Simulation summary

* rhombohedral CaMg2Ni7B2 in R-3m, rhombohedral: r2SCAN formation energy from the elements -0.31 eV/atom
* trigonal manganous fluoride (MnF2) in P-31m, trigonal: r2SCANh formation energy from the elements -3.00 eV/atom; vs experimental value: MnF2 (P42/mnm): formation enthalpy = -2.73 eV/atom (single crystal, 298 K)
* monoclinic ordered RuSe0.5S1.5 in P21, monoclinic: r2SCAN+rVV10 formation energy from the elements -0.67 eV/atom
* orthorhombic LiInTiO4 in Imma, orthorhombic: r2SCAN formation energy from the elements -2.52 eV/atom
* orthorhombic MoSb2O6 in Fmm2, orthorhombic: r2SCANh formation energy from the elements -1.69 eV/atom
* orthorhombic LiCuNb2Se4 in Pnnm, orthorhombic: r2SCAN+rVV10 formation energy from the elements -0.94 eV/atom
* monoclinic yttrium oxide hydroxide: r2SCAN formation energy from the elements -2.87 eV/atom
* orthorhombic NbIrAl in Cmcm, orthorhombic: r2SCAN formation energy from the elements -0.68 eV/atom
* tetragonal Cs2MoBr2Cl4 in I4/mmm, tetragonal: r2SCAN+U+rVV10 formation energy from the elements -1.63 eV/atom
* orthorhombic Mn2NCl in Pna21, orthorhombic: r2SCAN+rVV10 formation energy from the elements -0.84 eV/atom
* tetragonal Sr2MnNbO6 in I4/mmm, tetragonal: r2SCAN formation energy from the elements -2.96 eV/atom
* cubic VWMn2 in Fm-3m, cubic: PBE formation energy from the elements -0.08 eV/atom